Simulation summary

Compound; Case; Theory; Remark; Result
amorphous multicomponent oxide with In, Ga and Zn cations in a mole ratio of 3:1:2; In atom (bonded to 6 O at 2.06 to 2.31 Å), sample 6, generated by quenching, no defect introduced; HSE06 on r²SCAN geometries; "such values missed their lab check, which had only other elements; a learned potential made the glass"; quadrupole coupling C_Q of ¹¹⁵In -199 MHz
In2O3 in the amorphous phase; "In atom (bonded to 5 O; 2.91 Å from the defect) at interstitial H (charge -1; as a hydroxyl; nearest metals In at 2.6 Å, In at 2.7 Å, In at 2.8 Å, In at 2.9 Å and In at 2.9 Å)"; LAK on r²SCAN geometries; "such values missed their lab check, which had only other elements; a learned potential made the glass; it may ionize in a larger cell; metals trap two of the electrons, and in HSE06 such forms are almost never as stable as charge +1; includes a lasting rearrangement of the glass"; quadrupole coupling C_Q of ¹¹⁵In 157 MHz
amorphous InGaZnO4; "In atom (bonded to 6 O; 3.65 Å from the defect) at an O vacancy (charge +2; the missing O was bonded to 1 In, 1 Ga and 1 Zn; nearest metals Zn at 2.3 Å, In at 2.6 Å, Ga at 2.7 Å, Zn at 3.2 Å and In at 3.4 Å)"; HSE06 on r²SCAN geometries; "such values missed their lab check, which had only other elements; a learned potential made the glass"; quadrupole coupling C_Q of ¹¹⁵In -138 MHz
amorphous multicomponent oxide with In, Ga and Zn cations in a mole ratio of 3:1:1; "In atom (bonded to 5 O; 3.86 Å from the defect) at an O vacancy (charge 0; the missing O was bonded to 2 In and 2 Zn; nearest metals In at 1.8 Å, Zn at 2.0 Å, Zn at 2.1 Å, In at 2.4 Å and Zn at 3.2 Å)"; DFT (r2SCAN); "such values missed their lab check, which had only other elements; a learned potential made the glass; the sign means little, as η is near 1"; "quadrupole coupling C_Q of ¹¹⁵In -210 MHz; field-gradient asymmetry η 0.95"
amorphous In-Ga-Zn oxide (In:Ga:Zn = 1:1:2); "In atom (bonded to 5 O; 3.76 Å from the defect) at an O vacancy holding one H (charge +1; as H on metal; the missing O was bonded to 1 In and 2 Zn; nearest metals Zn at 1.8 Å, In at 2.0 Å, Zn at 2.8 Å, Zn at 2.9 Å and Zn at 3.0 Å)"; HSE06 on r²SCAN geometries; "such values missed their lab check, which had only other elements; a learned potential made the glass"; quadrupole coupling C_Q of ¹¹⁵In 303 MHz
amorphous multicomponent oxide with In, Ga and Zn cations in a mole ratio of 2:1:1; In atom (bonded to 5 O at 2.06 to 2.25 Å), sample 2, generated by quenching, no defect introduced; DFT (r2SCAN); "such values missed their lab check, which had only other elements; a learned potential made the glass; the sign means little, as η is near 1"; "quadrupole coupling C_Q of ¹¹⁵In -290 MHz; field-gradient asymmetry η 0.94"
amorphous In-Zn-O with In:Zn = 1:3; "In atom (bonded to 6 O; 3.72 Å from the defect) at an O vacancy holding one H (charge +1; as H on metal; the missing O was bonded to 4 Zn; nearest metals Zn at 1.7 Å, Zn at 2.0 Å, Zn at 2.4 Å, Zn at 2.6 Å and Zn at 3.4 Å)"; HSE06 on r²SCAN geometries; "such values missed their lab check, which had only other elements; a learned potential made the glass; includes a lasting rearrangement of the glass"; quadrupole coupling C_Q of ¹¹⁵In -135 MHz
amorphous multicomponent oxide with In, Ga and Zn cations in a mole ratio of 4:2:3; "In atom (bonded to 5 O; 3.29 Å from the defect) at interstitial H (charge -1; as a hydroxyl; nearest metals Zn at 2.4 Å, In at 2.6 Å, In at 2.6 Å, In at 3.0 Å and In at 3.0 Å)"; HSE06 on r²SCAN geometries; "such values missed their lab check, which had only other elements; a learned potential made the glass; it may ionize in a larger cell; metals trap two of the electrons, and in HSE06 such forms are almost never as stable as charge +1; includes a lasting rearrangement of the glass"; quadrupole coupling C_Q of ¹¹⁵In 102 MHz
amorphous In-Ga-Zn oxide (In:Ga:Zn = 10:1:1); "In atom (bonded to 6 O; 2.96 Å from the defect) at interstitial H (charge +1; as a hydroxyl; nearest metals In at 2.6 Å, In at 2.6 Å, In at 3.0 Å, In at 3.1 Å and In at 3.2 Å)"; DFT (r2SCAN); "such values missed their lab check, which had only other elements; a learned potential made the glass; includes a lasting rearrangement of the glass"; "quadrupole coupling C_Q of ¹¹⁵In 223 MHz; field-gradient asymmetry η 0.56"
amorphous In-Zn-O with In:Zn = 2:1; "In atom (bonded to 6 O; 2.92 Å from the defect) at interstitial H (charge -1; as a hydroxyl; nearest metals Zn at 2.3 Å, Zn at 2.5 Å, In at 2.7 Å, In at 2.9 Å and In at 2.9 Å)"; HSE06 on r²SCAN geometries; "such values missed their lab check, which had only other elements; a learned potential made the glass; it may ionize in a larger cell; metals trap two of the electrons, and in HSE06 such forms are almost never as stable as charge +1; includes a lasting rearrangement of the glass"; quadrupole coupling C_Q of ¹¹⁵In -320 MHz
amorphous In-Zn-O with In:Zn = 5:1; "In atom (bonded to 5 O; 2.72 Å from the defect) at interstitial H (charge +1; as a hydroxyl; nearest metals In at 2.5 Å, In at 2.6 Å, In at 2.7 Å, In at 2.9 Å and In at 3.0 Å)"; HSE06 on r²SCAN geometries; "such values missed their lab check, which had only other elements; a learned potential made the glass"; quadrupole coupling C_Q of ¹¹⁵In 252 MHz
amorphous multicomponent oxide with In, Ga and Zn cations in a mole ratio of 2:2:1; "In atom (bonded to 5 O; 3.07 Å from the defect) at interstitial H (charge -1; as H on metal; nearest metals Ga at 1.8 Å, In at 1.9 Å, Ga at 2.8 Å, In at 3.1 Å and In at 3.3 Å)"; LAK on r²SCAN geometries; "such values missed their lab check, which had only other elements; a learned potential made the glass; usually not the lowest form at this charge"; quadrupole coupling C_Q of ¹¹⁵In -200 MHz
amorphous multicomponent oxide with In, Ga and Zn cations in a mole ratio of 2:1:2; "In atom (with a share of the trapped electrons; neighbours O at 2.13, 2.13, 2.27, 2.48 and 2.59 Å; nearest metal Zn at 2.86 Å; 4.5 Å from the defect) at interstitial H (charge -1; as a hydroxyl; nearest metals Zn at 2.4 Å, Ga at 2.5 Å, Ga at 2.6 Å, In at 2.8 Å and Ga at 2.8 Å)"; LAK on r²SCAN geometries; "such values missed their lab check, which had only other elements; a learned potential made the glass; the structure isn't a minimum in HSE06; it may ionize in a larger cell; metals trap two of the electrons, and in HSE06 such forms are almost never as stable as charge +1; includes a lasting rearrangement of the glass; the sign means little, as η is near 1"; "quadrupole coupling C_Q of ¹¹⁵In -207 MHz; field-gradient asymmetry η 0.91"
amorphous In-Ga-Zn oxide (In:Ga:Zn = 2:1:3); "In atom (bonded to 6 O; to 5 O without the defect; 3.84 Å from the defect) at interstitial H (charge -1; as H on metal; nearest metals Zn at 1.6 Å, Zn at 1.7 Å, In at 2.9 Å, In at 3.1 Å and Zn at 3.3 Å)"; LAK on r²SCAN geometries; "such values missed their lab check, which had only other elements; a learned potential made the glass; usually not the lowest form at this charge"; quadrupole coupling C_Q of ¹¹⁵In 163 MHz
amorphous multicomponent oxide with In, Ga and Zn cations in a mole ratio of 5:1:6; "In atom (bonded to 4 O; to 6 O without the defect; 2.52 Å from the defect) at interstitial H (charge -1; as a hydroxyl; nearest metals Zn at 2.4 Å, Zn at 2.5 Å, In at 2.5 Å, Zn at 2.5 Å and In at 2.9 Å)"; LAK on r²SCAN geometries; "such values missed their lab check, which had only other elements; a learned potential made the glass; metals trap two of the electrons, and in HSE06 such forms are almost never as stable as charge +1; includes a lasting rearrangement of the glass"; quadrupole coupling C_Q of ¹¹⁵In 211 MHz
amorphous In-Ga-Zn oxide (In:Ga:Zn = 1:2:1); "In atom (bonded to 6 O; 2.91 Å from the defect) at interstitial H (charge +1; as a hydroxyl; nearest metals In at 2.7 Å, Ga at 2.9 Å, In at 2.9 Å, Ga at 3.2 Å and Ga at 3.3 Å)"; HSE06 on r²SCAN geometries; "such values missed their lab check, which had only other elements; a learned potential made the glass; includes a lasting rearrangement of the glass"; quadrupole coupling C_Q of ¹¹⁵In -157 MHz
amorphous multicomponent oxide with In, Ga and Zn cations in a mole ratio of 5:1:3; In atom (bonded to 6 O at 2.07 to 2.61 Å), sample 2, generated by quenching, no defect introduced; r²SCAN with semicore states; "such values missed their lab check, which had only other elements; a learned potential made the glass"; quadrupole coupling C_Q of ¹¹⁵In -305 MHz
amorphous In-Ga-O with In:Ga = 2:1; "In atom (bonded to 6 O; 3.86 Å from the defect) at an O vacancy holding one H (charge +1; as H on metal; the missing O was bonded to 2 In and 1 Ga; nearest metals In at 1.9 Å, In at 2.1 Å, Ga at 2.6 Å, Ga at 3.1 Å and Ga at 3.3 Å)"; LAK on r²SCAN geometries; "such values missed their lab check, which had only other elements; a learned potential made the glass; the sign means little, as η is near 1"; quadrupole coupling C_Q of ¹¹⁵In -78 MHz
amorphous In-Zn-O with In:Zn = 1:2; "In atom (bonded to 5 O; 3.83 Å from the defect) at an O vacancy holding one H (charge -1; as H on metal; the missing O was bonded to 1 In and 2 Zn; nearest metals Zn at 1.8 Å, Zn at 2.0 Å, In at 2.2 Å, In at 3.2 Å and Zn at 3.3 Å)"; DFT (r2SCAN); "such values missed their lab check, which had only other elements; a learned potential made the glass; it may ionize in a larger cell; metals trap two of the electrons, and in HSE06 such forms are almost never as stable as charge +1"; "quadrupole coupling C_Q of ¹¹⁵In 181 MHz; field-gradient asymmetry η 0.52"